Calculated properties

Within PBEsol, Zr₄InB₂Se [P6̄m2] (using the Zr₄InC₂Se cell parameters) is found to have an electronic density of states near the Fermi level (within about 0.2 eV) of 0.529 states/eV per atom. MgCdZn₂Te₄ [I4̄2m] was studied in PET-MAD-S 1.6+D3(BJ) (machine-learned potential) (remark: without LO-TO splitting), where its highest-frequency Γ mode without LO–TO splitting equals 281 cm⁻¹. L21 MnCo₂Al (ε_biax = +2.4% in the (111) plane, all other strains zero) was studied in r²SCAN, where its mean nearest-neighbor separation equals 2.451 Å, its shortest Al nearest-neighbour distance equals 2.451 Å and its largest Al–ligand distance in the first coordination shell equals 2.504 Å. Within LDA, ZrIr2Pt [P4/mmm] is found to have a volume of 15.1 Å^3/atom. Within HSE06, AlSbAs₂ [Cm] is found to have a calculated band gap E_g of 0.00 eV. Within HSE06, Pt₃Ru₃GeSi₂ [P6̄2m] is found to have a volume of 14.1 Å^3/atom. PbBiO₂I [I4mm] was studied in rMGGAC, where its median photon energy hν for optical transitions equals 5.944 eV. Within HSE06, Ga₃AlN₄ [R3m] (ε_[112̄0] = -0.8%, uniaxial) is found to have a lowest Γ-point phonon frequency excluding acoustic modes (imaginary reported as negative) of 107.4 cm⁻¹. Within PET-OMat-S (machine-learned potential), Nb₂PbC [P6₃/mmc] is found to have a ΔE_f of -0.31 eV atom⁻¹. BaSc2Zn2 [Cmmm] was studied in HSE06, where its ΔE_f equals -0.07 eV atom⁻¹. Within r²SCAN, stannite-type CuMn₂InSe₄ ((001) plane strained biaxially by -2.25%) is found to have a lowest Γ-point phonon frequency excluding acoustic modes (imaginary reported as negative) of 57.26 cm⁻¹. Within r²SCAN, CaIrAg [Imma] is found to have a calculated band gap E_g of 0.00 eV. Within PBEsol, Ba₂AgO₂F [R3̄m] is found to have a bulk modulus B_0 of 50 GPa. Within HSE06+D3(BJ), Pt₄Se₃S₅ [P3m1] (remark: doubtful: it relaxed to a cell whose proportions differ from the given one's by over 8%) is found to have a calculated band gap E_g of 0.09 eV. CsCdBiCl6 [P312] was studied in PET-OMAD-S (machine-learned potential), where its lowest Γ-point phonon frequency excluding acoustic modes (imaginary reported as negative) equals 28.41 cm⁻¹. SeS₂ [C2] (ε_[010] = +1%, uniaxial) was studied in r2SCAN+rVV10, where its calculated direct band gap equals 2.085 eV.